Relaxed structures from a DFT study of interstitial H in amorphous In-Sn-Zn oxide (In:Sn:Zn = 3:1:2)

They can include metastable forms and reference structures, such as a clean host or a free molecule. Learned potentials proposed many of the starting structures, and made any amorphous part.

A periodic cell (HIn30O85Sn10Zn20, charge +1), relaxed in r2SCAN:
146
Lattice="12.2868 0 0 0 12.2868 0 0 0 12.2868" pbc="T T T"
Zn 6.833 1.596 0.058
O 3.549 3.777 0.1
In 8.311 4.453 0.139
O 8.587 0.888 0.167
H 10.401 2.879 0.243
In 6.867 7.987 0.225
O 10.535 8.395 0.272
O 4.25 0.003 0.441
O 3.76 9.444 0.364
In 2.188 11.344 0.49
O 1.724 1.291 0.588
O 6.567 3.377 0.731
O 10.493 5.268 0.848
Zn 3.61 1.842 0.913
O 7.882 6.33 0.99
O 7.009 9.931 0.976
Zn 11.061 10.238 1.192
Zn 5.17 10.706 1.197
Zn 9.715 7.006 1.341
Sn 3.591 7.67 1.466
O 1.447 7.85 1.481
O 11.014 2.298 1.661
Zn 4.28 4.53 1.683
O 9.421 11.129 1.681
O 5.589 7.59 1.799
Zn 0.67 2.205 1.928
In 9.349 1.001 2.224
O 4.571 2.569 2.448
O 8.648 3.602 2.364
Sn 10.667 4.165 2.51
O 1.745 11.09 2.495
O 7.177 1.127 2.609
O 0.468 4.31 2.619
O 3.229 5.951 2.564
Zn 1.245 6.077 2.675
Sn 6.651 3.109 2.774
O 11.681 9.473 2.823
In 7.91 10.002 2.842
O 8.71 8.063 2.89
O 5.763 4.932 3.019
In 7.073 6.578 3.137
O 5.762 10.623 3.129
O 3.318 8.613 3.217
Sn 1.374 9.185 3.215
O 10.265 5.975 3.525
O 1.562 1.837 3.678
In 10.772 7.942 3.874
O 0.668 7.371 4.094
Zn 4.874 9.187 4.135
In 6.194 0.135 4.182
O 10.035 0.736 4.163
In 3.736 2.365 4.357
O 10.844 3.5 4.388
In 1.695 12.154 4.393
O 3.985 0.336 4.57
O 2.887 4.167 4.642
In 4.148 5.853 4.594
O 8.086 11.056 4.583
In 0.797 3.605 4.739
O 5.694 7.357 4.655
O 6.172 2.665 4.78
O 1.823 10.094 4.955
O 7.722 5.359 5.089
In 10.16 11.236 5.188
In 9.896 5.027 5.442
O 11.038 9.273 5.427
Zn 10.347 2 5.571
O 12.169 11.793 5.684
O 8.243 8.471 5.775
Zn 1.012 6.837 6.007
O 4.941 9.822 5.952
O 0.225 5.095 6.112
O 6.164 12.138 6.203
Sn 6.895 3.855 6.341
O 3.031 6.766 6.297
O 12.251 2.444 6.353
O 5.17 5.07 6.444
In 6.974 7.003 6.387
In 7.21 10.229 6.45
O 2.178 0.565 6.573
O 8.962 3.365 6.557
In 3.926 11.605 6.567
In 0.641 9.915 6.663
O 10.01 6.374 6.906
In 10.008 8.471 7.066
O 9.428 10.59 7.085
Sn 0.251 0.678 7.349
O 10.459 0.951 7.448
O 2.684 3.523 7.378
O 0.185 8.006 7.383
In 4.123 8.574 7.412
O 2.632 10.042 7.539
Sn 3.498 5.29 7.778
O 6.389 8.6 7.85
Zn 6.252 0.755 7.89
O 6.459 2.655 7.871
In 0.55 3.954 7.902
O 7.304 5.549 7.915
Zn 3.048 1.851 8.244
Zn 9.863 2.683 8.246
O 4.385 0.376 8.371
O 0.232 11.209 8.454
O 7.201 11.237 8.456
In 9.217 11.946 8.624
In 9.267 5.719 8.738
O 4.264 6.977 8.724
O 0.905 1.932 8.815
O 9.044 7.954 8.811
O 10.884 4.213 8.944
O 1.715 5.574 8.869
Zn 0.783 7.395 9.138
Zn 2.01 10.472 9.323
O 8.789 1.615 9.478
O 4.524 9.874 9.471
In 6.024 5.886 9.607
Sn 6.542 9.656 9.619
Zn 7.225 2.788 9.659
O 4.326 4.638 9.67
O 11.625 8.899 10.048
O 1.892 8.678 10.199
O 3.174 1.905 10.283
O 7.494 4.571 10.436
Zn 11.772 11.021 10.442
O 9.76 11.233 10.502
In 4.486 12.251 10.499
Sn 9.869 8.252 10.598
O 5.895 1.718 10.698
O 9.798 6.219 10.707
O 5.966 7.727 10.665
In 3.849 8.297 10.689
O 2.305 11.781 10.693
Sn 1.259 1.612 10.844
Zn 4.591 3.126 10.855
O 11.803 0.679 10.971
Zn 9.985 1.263 11.038
In 2.354 5.095 11.043
O 8.105 9.106 11.032
O 6.317 11.155 11.012
In 11.371 4.807 11.135
O 0.533 6.36 11.122
O 0.824 3.598 11.16
O 9.965 3.194 11.679
In 0.498 8.318 11.895
O 3.498 6.66 11.963
In 8.253 11.115 12.006
O 0.288 10.409 12.266

A periodic cell (HIn30O85Sn10Zn20, charge +1), relaxed in HSE06:
146
Lattice="12.2868 0 0 0 12.2868 0 0 0 12.2868" pbc="T T T"
Zn 6.839 1.611 0.044
O 3.543 3.789 0.097
O 8.57 0.863 0.19
H 10.369 2.881 0.241
In 8.296 4.461 0.155
In 6.87 7.991 0.21
O 10.515 8.359 0.27
O 3.766 9.423 0.355
O 4.23 12.279 0.448
In 2.167 11.362 0.49
O 1.71 1.301 0.582
O 6.592 3.359 0.772
O 10.48 5.238 0.839
Zn 3.602 1.846 0.906
O 7.877 6.347 0.974
O 7.026 9.919 0.962
Zn 11.052 10.199 1.188
Zn 5.162 10.681 1.186
Zn 9.711 6.981 1.378
Sn 3.583 7.669 1.462
O 1.449 7.853 1.473
O 10.982 2.285 1.692
Zn 4.279 4.526 1.693
O 9.418 11.112 1.677
O 5.579 7.583 1.766
Zn 0.647 2.181 1.943
In 9.346 0.959 2.236
O 4.583 2.564 2.443
O 8.636 3.674 2.412
Sn 10.666 4.158 2.508
O 1.727 11.096 2.491
O 0.459 4.307 2.63
O 3.236 5.964 2.578
O 7.209 1.148 2.685
Zn 1.251 6.077 2.681
Sn 6.665 3.118 2.801
O 11.689 9.439 2.812
In 7.915 9.989 2.834
O 8.682 8.053 2.918
O 5.768 4.933 3.019
In 7.032 6.6 3.111
O 5.777 10.606 3.119
O 3.314 8.648 3.185
Sn 1.375 9.19 3.201
O 10.276 5.997 3.483
O 1.559 1.827 3.686
In 10.801 7.936 3.887
O 0.682 7.382 4.094
Zn 4.858 9.187 4.144
In 6.198 0.1 4.181
O 10.038 0.729 4.17
In 3.75 2.344 4.334
O 10.846 3.549 4.402
In 1.687 12.149 4.399
O 3.996 0.33 4.574
O 2.92 4.138 4.637
In 4.155 5.828 4.614
O 5.673 7.345 4.646
O 8.09 11.031 4.577
In 0.815 3.608 4.74
O 6.155 2.704 4.793
O 1.796 10.096 4.94
O 7.678 5.368 5.1
In 10.148 11.249 5.208
In 9.789 5.038 5.374
O 11.01 9.283 5.419
Zn 10.378 2.017 5.554
O 12.162 11.787 5.694
O 8.193 8.46 5.807
Zn 1.044 6.846 6.011
O 4.936 9.82 5.966
O 0.356 5.078 6.132
O 6.167 12.128 6.196
O 12.265 2.435 6.345
O 3.068 6.758 6.311
Sn 6.884 3.854 6.351
In 6.921 6.994 6.397
O 8.943 3.383 6.543
O 5.203 5.103 6.482
In 7.2 10.229 6.459
O 2.173 0.545 6.558
In 3.923 11.604 6.569
In 0.648 9.926 6.665
O 10.081 6.386 6.81
In 9.97 8.482 7.025
O 9.408 10.602 7.084
Sn 0.255 0.677 7.345
O 10.468 0.947 7.445
O 2.722 3.537 7.407
O 0.224 8.025 7.375
In 4.126 8.587 7.437
O 2.64 10.047 7.529
Sn 3.513 5.305 7.805
Zn 6.235 0.754 7.882
O 6.465 2.654 7.867
In 0.59 3.948 7.896
O 7.357 5.571 7.939
O 6.394 8.61 7.868
Zn 9.87 2.687 8.222
Zn 3.05 1.851 8.256
O 4.377 0.365 8.376
O 0.247 11.217 8.449
O 7.199 11.237 8.461
In 9.354 5.745 8.649
In 9.205 11.961 8.615
O 4.28 6.989 8.728
O 0.921 1.927 8.803
O 9.124 7.925 8.788
O 10.907 4.218 8.913
O 1.738 5.572 8.897
Zn 0.801 7.401 9.13
Zn 2.023 10.471 9.323
O 8.791 1.629 9.46
O 4.516 9.852 9.471
In 6.054 5.893 9.613
Sn 6.524 9.667 9.62
Zn 7.222 2.795 9.66
O 4.355 4.66 9.659
O 11.608 8.907 10.081
O 1.895 8.674 10.205
O 3.166 1.904 10.298
Zn 11.76 11.028 10.447
O 7.409 4.546 10.507
O 9.748 11.309 10.504
In 4.475 12.269 10.516
Sn 9.873 8.206 10.603
O 5.877 1.72 10.703
O 9.788 6.183 10.66
O 5.969 7.732 10.667
In 3.849 8.287 10.694
O 2.315 11.778 10.702
Sn 1.255 1.625 10.841
Zn 4.583 3.151 10.841
O 11.815 0.694 10.962
Zn 9.971 1.244 11.039
O 8.121 9.11 10.984
O 6.303 11.147 11.012
O 0.812 3.603 11.146
In 11.355 4.797 11.129
In 2.331 5.105 11.055
O 0.509 6.355 11.131
O 9.942 3.186 11.682
In 0.502 8.316 11.888
O 3.47 6.664 11.964
In 8.245 11.105 11.99
O 0.288 10.399 12.27

A periodic cell (In30O85Sn10Zn20), relaxed in r2SCAN:
145
Lattice="12.2868 0 0 0 12.2868 0 0 0 12.2868" pbc="T T T"
O 3.571 3.767 0.105
In 8.249 4.422 0.145
O 8.655 0.875 0.177
In 6.874 7.96 0.235
O 10.533 8.491 0.237
O 3.785 9.446 0.401
O 4.258 12.281 0.44
In 2.217 11.332 0.505
O 1.732 1.278 0.606
O 6.543 3.292 0.748
Zn 3.625 1.845 0.906
O 10.673 5.379 0.934
O 7.908 6.307 1
O 7.056 9.914 0.998
Zn 9.737 7.038 1.227
Zn 11.096 10.249 1.201
Zn 5.225 10.712 1.183
Sn 3.617 7.652 1.476
O 1.476 7.84 1.48
O 11.047 2.246 1.746
Zn 4.305 4.51 1.689
O 9.457 11.131 1.723
O 5.617 7.571 1.826
Zn 0.677 2.167 1.965
In 9.392 1.004 2.255
O 8.643 3.635 2.356
O 4.575 2.55 2.471
Sn 10.679 4.14 2.49
O 1.77 11.072 2.513
O 0.502 4.275 2.645
O 3.25 5.928 2.57
O 7.228 1.109 2.663
Zn 1.253 6.047 2.652
Sn 6.664 3.073 2.785
O 11.718 9.438 2.806
O 8.741 8.046 2.878
In 7.935 9.986 2.869
O 5.792 4.913 3.023
O 5.784 10.629 3.126
In 7.138 6.539 3.159
O 3.344 8.585 3.235
Sn 1.401 9.161 3.22
O 10.283 5.938 3.601
O 1.6 1.809 3.708
In 10.789 7.908 3.843
O 0.692 7.347 4.079
Zn 4.924 9.17 4.109
In 6.229 0.115 4.222
O 10.023 0.732 4.222
In 3.748 2.351 4.378
O 10.853 3.467 4.385
In 1.729 12.128 4.417
O 4.021 0.325 4.599
In 4.189 5.823 4.59
O 8.085 11.05 4.608
In 0.799 3.587 4.739
O 2.901 4.155 4.674
O 5.727 7.338 4.673
O 6.191 2.667 4.803
O 1.842 10.065 4.968
O 7.754 5.361 5.121
In 10.168 11.234 5.212
O 11.034 9.27 5.389
In 9.993 5.009 5.5
Zn 10.343 2.006 5.617
O 12.19 11.776 5.709
O 8.234 8.513 5.789
O 4.955 9.833 5.921
Zn 1.009 6.821 5.986
O 0.185 5.091 6.1
O 3.039 6.758 6.27
O 6.188 12.146 6.254
O 12.273 2.439 6.369
Sn 6.932 3.862 6.357
In 7.025 7.014 6.41
O 5.177 5.056 6.472
In 7.234 10.253 6.51
O 2.196 0.538 6.584
O 8.998 3.357 6.589
In 3.966 11.611 6.598
In 0.671 9.92 6.68
O 9.97 6.409 6.927
In 10.031 8.498 7.045
O 9.462 10.624 7.117
O 0.209 8.009 7.345
In 4.118 8.52 7.3
Sn 0.271 0.677 7.365
O 2.667 3.521 7.395
O 10.496 0.958 7.515
O 2.687 10.024 7.559
Sn 3.481 5.291 7.78
O 6.524 2.671 7.9
In 0.536 3.962 7.92
O 7.324 5.589 7.949
O 6.341 8.66 7.885
Zn 6.295 0.772 7.95
Zn 3.053 1.863 8.284
Zn 9.881 2.687 8.329
O 4.406 0.405 8.383
O 0.271 11.204 8.477
O 7.253 11.265 8.51
O 4.249 7.003 8.702
In 9.297 11.936 8.727
O 0.935 1.917 8.831
O 1.69 5.605 8.836
In 9.289 5.802 8.796
O 9.03 8.071 8.782
O 10.895 4.26 8.903
Zn 0.77 7.409 9.139
Zn 2.062 10.463 9.342
O 8.844 1.573 9.569
In 5.976 5.918 9.599
O 4.531 10.023 9.64
Zn 7.312 2.819 9.687
O 4.26 4.66 9.68
Sn 6.539 9.706 9.671
O 11.727 8.811 10.006
O 1.926 8.676 10.209
O 3.192 1.898 10.321
O 7.337 4.608 10.48
Sn 9.882 8.453 10.54
O 9.834 10.855 10.474
Zn 11.849 11.058 10.464
In 4.501 12.246 10.511
O 5.918 1.732 10.658
O 9.836 6.382 10.712
O 5.926 7.744 10.678
In 3.861 8.318 10.709
O 2.258 11.804 10.706
Zn 4.623 3.141 10.846
Sn 1.258 1.607 10.866
O 11.748 0.715 10.97
O 0.817 3.591 11.139
In 2.353 5.085 11.056
O 8.039 9.069 11.057
O 6.413 11.241 11.07
In 11.335 4.836 11.201
O 0.571 6.328 11.169
Zn 10.09 1.624 11.259
O 9.788 3.472 11.484
In 0.501 8.295 11.895
O 3.525 6.654 11.973
In 8.335 11.097 12.036
Zn 6.897 1.557 12.269
O 0.32 10.406 12.263

A periodic cell (HIn30O85Sn10Zn20, charge -1), relaxed in r2SCAN:
146
Lattice="12.2868 0 0 0 12.2868 0 0 0 12.2868" pbc="T T T"
O 3.567 3.803 0.136
In 6.929 7.943 0.174
O 10.457 8.057 0.161
O 8.75 0.786 0.286
O 3.778 9.46 0.376
In 2.298 11.252 0.472
O 4.295 12.245 0.452
O 1.779 1.199 0.61
O 10.339 4.898 0.643
O 7.103 3.326 0.841
Zn 3.639 1.827 0.894
O 7.887 6.279 0.913
O 7.137 9.858 0.966
Zn 5.304 10.693 1.117
Zn 9.744 6.772 1.366
Sn 3.587 7.664 1.443
O 1.47 7.83 1.454
Zn 11.445 10.855 1.542
O 10.885 2.15 1.609
O 5.587 7.61 1.723
Zn 4.209 4.5 1.762
O 9.466 11.061 1.839
Zn 0.47 1.41 2.026
H 11.833 12.276 2.338
O 4.694 2.536 2.381
Sn 10.745 4.03 2.411
In 9.344 0.847 2.457
O 0.474 4.345 2.544
O 1.853 11.032 2.507
O 3.198 5.974 2.574
Zn 1.19 6.091 2.611
O 11.752 9.324 2.627
O 7.255 1.168 2.743
Sn 6.774 3.172 2.827
In 7.936 9.928 2.896
O 5.73 4.933 2.955
O 8.634 7.983 2.988
O 8.703 3.812 3.105
O 10.369 6.006 3.15
In 6.964 6.603 3.076
O 5.819 10.63 3.088
O 3.331 8.59 3.22
Sn 1.391 9.147 3.213
O 1.577 1.749 3.659
In 10.773 7.928 3.799
O 0.652 7.367 4.08
Zn 4.855 9.272 4.113
In 6.247 0.109 4.222
In 3.864 2.358 4.308
O 9.946 0.897 4.448
O 10.978 3.56 4.381
In 1.788 12.113 4.464
O 4.071 0.331 4.597
In 0.852 3.583 4.633
O 2.966 4.128 4.559
In 4.071 5.922 4.595
O 5.598 7.441 4.612
O 8.096 11.079 4.596
O 6.095 2.765 4.804
In 9.505 4.961 4.954
O 7.465 5.493 5.05
O 1.794 10.045 4.969
O 10.988 9.346 5.268
In 10.16 11.321 5.261
Zn 10.342 2.227 5.821
O 8.158 8.541 5.827
O 12.176 11.787 5.788
O 4.976 9.921 5.946
Zn 0.927 6.877 5.983
O 0.601 5.045 6.091
O 0.019 2.403 6.345
O 2.988 6.887 6.28
O 6.258 12.227 6.273
Sn 6.776 3.953 6.377
O 10.084 6.378 6.351
In 6.852 7.079 6.376
O 8.852 3.562 6.527
O 5.108 5.287 6.499
In 7.22 10.277 6.5
O 2.218 0.492 6.551
In 0.665 9.962 6.716
In 4.038 11.709 6.678
In 10.043 8.468 6.912
O 9.523 10.614 7.129
O 0.108 8.059 7.335
In 4.074 8.58 7.292
Sn 0.322 0.69 7.424
O 2.776 3.542 7.391
O 2.675 10.084 7.568
O 10.596 1.055 7.821
O 6.071 2.846 7.843
In 0.634 3.896 7.83
Sn 3.386 5.387 7.788
Zn 6.489 0.888 7.933
O 7.326 5.584 7.894
O 6.256 8.535 7.905
In 9.449 5.597 8.225
O 4.55 0.476 8.435
Zn 3.304 2.021 8.395
O 7.259 11.071 8.481
O 0.283 11.206 8.548
O 9.217 7.72 8.613
O 4.116 7.092 8.749
In 9.254 11.912 8.724
O 1.098 1.907 8.833
O 11.003 4.231 8.752
O 1.611 5.639 8.845
O 8.206 1.46 8.942
Zn 9.916 2.535 8.953
Zn 0.699 7.444 9.162
Zn 2.052 10.488 9.368
In 5.916 6.01 9.48
Zn 7.033 2.864 9.563
O 4.505 10.034 9.639
O 4.166 4.741 9.677
Sn 6.499 9.655 9.678
O 11.576 8.699 10.037
O 1.817 8.714 10.25
O 3.308 1.958 10.402
O 6.864 4.509 10.546
O 9.558 5.931 10.486
Sn 9.822 7.971 10.506
O 9.84 11.092 10.512
Zn 11.794 11.074 10.509
In 4.593 12.283 10.55
O 5.89 7.777 10.668
In 3.778 8.331 10.681
O 2.342 11.837 10.695
O 5.911 1.765 10.84
Sn 1.378 1.577 10.867
O 9.73 3.143 10.902
Zn 4.716 3.307 10.925
O 8.135 8.982 10.908
O 11.854 0.751 11.04
In 11.34 4.683 10.974
O 0.842 3.55 11.101
In 2.313 5.105 11.062
O 6.464 11.176 11.084
O 0.454 6.282 11.203
Zn 10.409 1.624 11.908
O 3.471 6.678 11.948
In 8.379 4.567 11.988
In 0.319 8.288 11.972
In 8.43 11.027 12.039
Zn 7.102 1.627 12.262
O 0.299 10.419 12.271

A periodic cell (HIn30O85Sn10Zn20, charge -1), relaxed in HSE06:
146
Lattice="12.2868 0 0 0 12.2868 0 0 0 12.2868" pbc="T T T"
O 3.563 3.811 0.141
In 6.921 7.952 0.17
O 10.463 8.049 0.153
O 8.743 0.768 0.285
O 3.771 9.455 0.376
O 4.295 12.238 0.441
In 2.293 11.258 0.466
O 1.78 1.204 0.603
O 10.332 4.886 0.654
Zn 3.64 1.825 0.895
O 7.149 3.32 0.854
O 7.882 6.293 0.88
O 7.134 9.865 0.948
Zn 5.288 10.679 1.123
Zn 9.732 6.764 1.355
Sn 3.584 7.672 1.451
O 1.476 7.842 1.452
Zn 11.441 10.834 1.518
O 10.864 2.161 1.635
O 5.582 7.618 1.717
Zn 4.217 4.509 1.767
O 9.457 11.053 1.826
Zn 0.468 1.414 2.021
H 11.8 12.281 2.311
O 4.711 2.541 2.375
Sn 10.736 4.041 2.426
In 9.349 0.822 2.455
O 1.839 11.043 2.494
O 0.458 4.358 2.567
O 3.213 5.99 2.596
Zn 1.199 6.101 2.613
O 11.76 9.326 2.626
O 7.278 1.185 2.787
Sn 6.798 3.183 2.832
O 5.762 4.934 2.931
In 7.938 9.928 2.874
O 8.604 7.984 2.986
O 8.705 3.847 3.119
In 6.944 6.62 3.078
O 5.826 10.621 3.088
O 10.366 6.024 3.153
O 3.325 8.624 3.202
Sn 1.392 9.162 3.202
O 1.555 1.744 3.667
In 10.785 7.934 3.779
O 0.658 7.387 4.073
Zn 4.852 9.264 4.125
In 6.255 0.086 4.215
In 3.904 2.367 4.298
O 9.952 0.871 4.441
O 10.974 3.583 4.389
In 1.784 12.125 4.467
O 4.082 0.35 4.603
In 0.85 3.576 4.635
O 2.976 4.11 4.558
In 4.063 5.906 4.626
O 5.577 7.422 4.619
O 8.095 11.055 4.584
O 6.094 2.806 4.798
In 9.492 4.975 4.957
O 1.77 10.069 4.951
O 7.456 5.507 5.062
O 10.938 9.334 5.247
In 10.154 11.31 5.266
Zn 10.338 2.233 5.79
O 12.162 11.775 5.812
O 8.131 8.533 5.854
Zn 0.932 6.874 5.97
O 4.971 9.917 5.959
O 0.624 5.035 6.087
O 2.998 6.879 6.298
O 6.262 12.215 6.259
O 0.009 2.398 6.354
Sn 6.78 3.966 6.372
O 10.078 6.371 6.361
In 6.835 7.072 6.386
O 2.208 0.467 6.549
O 8.835 3.559 6.493
O 5.106 5.285 6.519
In 7.216 10.273 6.494
In 0.686 9.98 6.72
In 4.038 11.707 6.674
In 10.024 8.464 6.896
O 9.518 10.613 7.123
O 0.12 8.086 7.301
In 4.079 8.578 7.311
Sn 0.313 0.687 7.429
O 2.765 3.561 7.422
O 2.688 10.078 7.562
O 6.09 2.85 7.825
In 0.629 3.9 7.826
Sn 3.379 5.395 7.812
Zn 6.488 0.894 7.91
O 10.608 1.034 7.859
O 7.333 5.591 7.902
O 6.239 8.518 7.914
In 9.455 5.61 8.234
O 4.547 0.469 8.427
Zn 3.274 2.006 8.396
O 7.262 11.039 8.468
O 9.248 7.719 8.614
O 0.305 11.209 8.555
O 11.001 4.237 8.749
In 9.241 11.901 8.717
O 1.101 1.896 8.831
O 4.12 7.088 8.755
O 8.206 1.447 8.935
O 1.602 5.652 8.851
Zn 9.935 2.52 8.972
Zn 0.712 7.464 9.125
Zn 2.068 10.482 9.373
In 5.92 6.006 9.484
Zn 7.027 2.86 9.553
O 4.166 4.758 9.689
Sn 6.494 9.645 9.671
O 4.508 10.017 9.653
O 11.588 8.631 10.039
O 1.831 8.7 10.244
O 3.303 1.949 10.402
In 4.597 0.001 10.548
O 6.881 4.512 10.537
O 9.577 5.932 10.485
Sn 9.823 7.962 10.511
O 9.839 11.09 10.501
Zn 11.796 11.115 10.515
O 5.893 7.771 10.668
In 3.782 8.322 10.693
O 2.347 11.839 10.701
O 5.905 1.772 10.842
Sn 1.381 1.583 10.867
O 9.742 3.151 10.907
Zn 4.697 3.307 10.919
O 8.134 8.97 10.893
In 11.347 4.684 10.984
O 11.862 0.774 11.06
O 0.847 3.547 11.086
In 2.308 5.109 11.087
O 6.471 11.174 11.054
O 0.47 6.246 11.278
Zn 10.405 1.641 11.934
In 8.382 4.576 11.981
O 3.47 6.684 11.965
In 0.326 8.271 11.958
In 8.42 11.026 12.015
Zn 7.109 1.639 12.256
O 0.306 10.403 12.25

A periodic cell (HIn30O85Sn10Zn20, charge +1), relaxed in r2SCAN:
146
Lattice="12.2868 0 0 0 12.2868 0 0 0 12.2868" pbc="T T T"
O 3.593 3.785 0.098
O 8.58 0.904 0.234
Zn 6.843 1.664 0.165
In 6.885 8.001 0.213
O 10.504 8.3 0.301
O 3.711 9.473 0.386
O 4.234 12.269 0.439
In 2.193 11.317 0.499
O 1.764 1.297 0.604
O 10.439 5.142 0.838
Zn 3.668 1.85 0.901
O 6.74 3.454 0.851
O 7.888 6.349 0.99
O 7.031 9.933 0.966
Zn 11.026 10.199 1.2
Zn 5.189 10.703 1.181
Zn 9.746 6.899 1.441
Sn 3.564 7.672 1.461
O 1.423 7.839 1.486
O 11.123 2.148 1.73
Zn 4.318 4.528 1.691
O 9.424 11.135 1.704
O 5.565 7.599 1.761
Zn 0.769 2.221 1.99
In 9.323 1.062 2.298
O 4.608 2.575 2.445
Sn 10.701 4.019 2.463
O 1.7 11.086 2.501
O 7.101 1.092 2.612
O 0.506 4.274 2.597
O 3.227 5.947 2.557
O 8.755 3.307 2.741
Zn 1.238 6.056 2.679
O 11.662 9.42 2.807
In 7.92 10.01 2.844
Sn 6.704 3.115 2.851
O 8.674 8.061 2.95
O 5.763 4.94 3.053
In 7.023 6.62 3.114
O 5.756 10.602 3.113
O 3.291 8.609 3.218
Sn 1.346 9.176 3.225
O 10.248 5.955 3.395
O 1.626 1.834 3.739
In 10.754 7.911 3.9
O 0.65 7.356 4.098
Zn 4.846 9.202 4.122
In 6.18 0.094 4.188
O 10.023 0.742 4.235
In 3.787 2.361 4.357
O 10.943 3.548 4.418
In 1.719 12.142 4.418
O 3.97 0.317 4.607
In 4.151 5.86 4.589
O 8.075 11.047 4.6
O 2.94 4.163 4.666
O 5.665 7.385 4.656
O 6.124 2.689 4.83
In 0.848 3.621 4.767
O 1.818 10.079 4.967
O 7.647 5.374 5.082
In 10.158 11.249 5.218
In 9.761 5.006 5.301
O 11.036 9.292 5.406
Zn 10.4 2.039 5.584
O 12.197 11.789 5.738
O 8.216 8.482 5.827
O 4.931 9.841 5.943
Zn 0.988 6.872 6.018
O 0.374 5.098 6.144
O 6.171 12.147 6.215
O 3.028 6.808 6.289
O 0.006 2.434 6.378
Sn 6.859 3.876 6.385
In 6.937 7.016 6.396
O 5.161 5.146 6.506
In 7.203 10.233 6.47
O 8.927 3.391 6.552
In 3.951 11.62 6.612
O 2.2 0.57 6.684
O 10.064 6.387 6.728
In 0.644 9.935 6.689
In 10.027 8.48 7.05
O 9.454 10.588 7.112
In 4.071 8.55 7.324
Sn 0.254 0.686 7.396
O 2.669 3.519 7.414
O 0.158 8.039 7.396
O 10.47 0.965 7.473
O 2.633 10.054 7.566
Sn 3.437 5.32 7.786
Zn 6.311 0.769 7.896
O 6.389 2.679 7.897
In 0.553 3.949 7.912
O 7.338 5.562 7.924
O 6.32 8.611 7.888
Zn 3.123 1.858 8.226
Zn 9.83 2.692 8.258
O 4.448 0.384 8.396
O 0.212 11.218 8.539
O 7.209 11.225 8.455
In 9.363 5.723 8.589
In 9.226 11.948 8.64
O 4.181 7.053 8.744
O 10.905 4.234 8.843
O 9.105 7.877 8.777
O 0.793 1.91 8.921
O 1.67 5.614 8.863
Zn 0.735 7.404 9.162
O 8.69 1.589 9.402
Zn 2.044 10.515 9.355
In 5.947 5.985 9.543
Sn 6.492 9.701 9.646
O 4.473 10.013 9.596
Zn 7.191 2.805 9.684
O 4.22 4.713 9.662
O 11.551 8.818 10.074
O 3.25 1.951 10.245
O 1.829 8.718 10.23
Zn 11.729 10.867 10.411
In 4.529 0.001 10.524
O 7.046 4.549 10.518
O 9.832 11.379 10.54
Sn 9.814 8.115 10.633
O 9.623 6.106 10.689
O 5.931 7.809 10.669
In 3.801 8.343 10.687
O 2.227 11.874 10.713
O 5.898 1.741 10.81
Zn 4.667 3.229 10.833
Sn 1.373 1.649 10.862
In 2.337 5.118 11.034
O 8.134 9.139 10.991
O 6.379 11.206 11.029
Zn 9.815 1.487 11.095
In 11.312 4.687 11.139
O 0.435 6.32 11.116
O 0.859 3.601 11.167
O 11.759 0.89 11.296
O 9.705 3.368 11.279
O 3.443 6.699 11.947
In 0.446 8.273 11.922
In 8.295 11.146 12.018
In 8.309 4.57 12.205
O 0.235 10.415 12.241
H 11.76 0.87 12.268
